{"formula": "Cu3PdNi4", "sg": "R-3m", "xc": "MACE-MPA-0 (machine-learned potential)", "Debye temperature from elastic constants [K]": 405.9}
{"formula": "HfNb2O7", "sg": "Pa-3", "xc": "r²SCAN", "static dielectric constant κ": 10}
{"formula": "BaMgAu", "sg": "P4/nmm", "xc": "HISS", "remark": "doubtful: it relaxed to a cell whose proportions differ from the given one's by over 8%; without LO-TO splitting", "maximum zone-center phonon frequency (no LO-TO splitting) [1/cm]": 220}
{"formula": "SrInGe", "sg": "C2/m", "xc": "HSE", "calculated band gap [eV]": 0.0}
{"formula": "Zr3Pb", "sg": "P63/mmc", "xc": "GGA-PBEsol", "N(E) within ~0.2 eV of E_F [states/eV per atom]": 0.852}
{"formula": "Cd3Hg2S5", "sg": "R3m", "xc": "CAM-B3LYP", "calculated min. direct gap [eV]": 3.587}
{"formula": "CaCoOS", "sg": "Cmc21", "xc": "GGA-PBEsol", "formation enthalpy [eV per atom]": -1.6}
{"formula": "NbPt2Cu", "sg": "Pmmm", "xc": "optB88-vdW", "calculated band gap [eV]": 0.0}